Calculated properties

At the DFT-r2SCAN level, a (100)-oriented surface of DyCu₄Au (F4̄3m, No. 216) (terminated by a half layer of Cu, with Au beneath) shows an electron work function of 4.31 eV.